At the r2SCAN with HSE06 band edges level, the Vac$_{S}$ defect in Cu$_3$NbSe$_2$S$_2$ (space group Cmm2) shows a zero-phonon line for electron capture in charge state +1 of 1.32 eV, a Franck–Condon relaxation energy on electron trapping by the +1 charge state of 0.38 eV, an average phonon energy ⟨ħω⟩ for electron trapping at a defect of charge +1 of 12 meV, a lower limit on the Huang–Rhys factor for electron capture by a center of charge +1 of 31.1, a classical CC-diagram barrier to nonradiative electron trapping by a defect of charge +1 of 0.59 eV and a luminescence peak if a centre of charge +1 captures an electron radiatively of 0.94 eV. At the r2SCAN with HSE06 band edges level, the P$_{i}$ defect in GaAl$_2$P$_3$ (space group Cc) shows a trap level E$_t$ − E$_v$ (0/1+) of 1.18 eV, a trap depth E$_c$ − E$_t$ (0/1+) of 1.11 eV, a trap level E$_t$ − E$_v$ (1-/0) of 1.26 eV and a trap depth E$_c$ − E$_t$ (1-/0) of 1.03 eV. At the r2SCAN+rVV10 level, the (1 0 1) facet of Al$_2$GeTe (space group I$\bar{4}$2d) (top layer half a layer of Al, then Te) shows a γ$_{surf}$ of 0.92 J m⁻². According to r²SCAN, the (1 1 0) facet of KReO$_4$ (space group I4$_1$/a) (top layer O, then O) has an occupied surface-state energy referenced to the valence band top of 0.27 eV and a mean of the two principal surface stresses (tension positive) of 0.2 N/m. At the HSE06 level, the (1 1 1) facet of half-Heusler ZrCoBi (top layer Zr, then Co, from the bulk band edges) shows an electron affinity (EA) of 2.63 eV. According to RPA+ on r2SCAN's orbitals, migration of the Al$_{B}$–Vac$_{B}$ pair in zincblende BN (charge state -3) (remark: this method missed its lab check) has a migration barrier in all three dimensions of 3.37 eV. At the r²SCAN level, Sn on Hf's site next to Ti on Hf's site in monoclinic HfO2 (space group P21/c) shows a metastable trap level E$_t$ − E$_v$ (2-/1-) of 3.92 eV and a metastable trap level E$_t$ − E$_v$ (3-/2-) of 3.92 eV. According to r²SCAN, a neutral B vacancy in MAB phase Mn2AlB2 (space group Cmmm) (B-rich) has a ΔE$_f$ of 1.83 eV. According to r²SCAN, the (0 1 0) facet of Sr$_2$AgAuO$_4$ (space group C2/m) (top layer O, then 2 Sr, from the bulk band edges) has an ionization energy of 3.64 eV. According to HSE06, the (02-21) surface of Ba6SrZr(BO3)6 (space group R-3) (ending in B over O, from the bulk band edges) has an ionization energy of 5.92 eV. According to r2SCAN+rVV10, a random solid solution of (Sb$_x$Bi$_{1-x}$)$_2$Se$_3$ (x = 0.25) (space group Pnma) has a formation energy from the elements of -0.39 eV atom⁻¹. According to r²SCAN, the (001) surface of SrPd2As2 (space group I4/mmm) (ending in Sr over As and, on the other side, ending in As over 2 Pd) has an avg. surface energy γ$_s$ of 0.94 J m⁻² and a tensile surface stress averaged over both faces and all in-plane directions of 0.6 N/m. According to r2SCAN with HSE06 band edges, the Eu$_{Sr}$ defect in BaSrMgSi$_2$O$_7$ (space group P2$_1$) (in the growth limit that most favours this defect) has a defect formation energy at the valence band maximum (q = +1) of -3.19 eV and a defect formation energy at the valence band maximum (q = 0) of -0.03 eV. At the r2SCAN+rVV10 level, Si2Te2I (space group P-1) shows an E above hull of 37 meV/atom, a cohesive energy of 3.35 eV atom⁻¹, a D$_{calc}$ of 4.10 g cm⁻³ and an energy of formation including the spin-orbit interaction of -0.124 eV atom⁻¹. At the r²SCAN level, the (0 0 1) facet of Hf$_3$SiN (space group Cmcm) (top layer HfSi, then Hf) shows an E$_{vac}$ − E$_F$ of 3.82 eV. At the r2SCAN+rVV10 level, ErTeI (space group Pmmn) (remark: 4f levels left out) shows an E above hull of 4 meV/atom, a D$_{calc}$ of 6.31 g cm⁻³ and an energy of formation including the spin-orbit interaction of -1.604 eV atom⁻¹. According to r²SCAN, MnSiN2 (space group Pna21) has a minimum silicon–nitrogen bond distance d$_{min}$ of 1.74 Å and a minimum manganese–nitrogen bond distance d$_{min}$ of 2.09 Å. At the r²SCAN level, the (0 1 0) facet of ordered Cd$_{0.75}$Zn$_{0.25}$O (space group Pmn2$_1$) (top layer Cd$_2$O$_2$, then CdZnO) shows a γ$_{surf}$ of 0.93 J m⁻². According to r2SCAN+rVV10 with HSE06 band edges, the F$_{Te}$ defect in CsHoZnTe$_3$ (space group Cmcm) (Wyckoff position 8f (0, 0.38, 0.56), at the chemical potential limit most favorable to the defect) (remark: further charges may be stable) has a ΔH$_f$ (E$_F$ = E$_{VBM}$ + E$_g$/2) of 1.55 eV. At the r²SCAN level, the (1 0 0) facet of Ba$_2$MgMoO$_6$ (space group Fm$\bar{3}$m) (top layer MgMoO$_4$, then O and, on the other side, top layer O, then 2 Ba) shows an avg. surface energy γ$_s$ of 1.16 J m⁻², an occupied surface-state energy referenced to the valence band top of 1.00 eV and a tensile surface stress averaged over both faces and all in-plane directions of 1.9 N/m. According to r2SCAN+rVV10 with HSE06 band edges, a vanadium-on-tungsten substitution in 2H-WS$_2$ (in the growth limit that most favours this defect) has a defect formation energy at the valence band maximum (q = 0) of 0.30 eV and a defect formation energy at the valence band maximum (q = -1) of 0.39 eV. At the r²SCAN level, the (0 1 1) facet of Zr$_3$PdPt$_2$In$_2$Ga (space group Amm2) (top layer In, then Pt) shows an E$_{vac}$ − E$_F$ of 4.64 eV. According to r2SCAN+U, a random alloy of Y2MoTiO7 (space group I41/a) has a mean absolute spin magnetic moment within Mo atomic spheres of 1.11 μB. At the r²SCAN level, the (011) surface of Ca2PdPtZn (space group Imm2) (ending in Ca over Pt) shows an E$_{vac}$ − E$_F$ of 3.02 eV.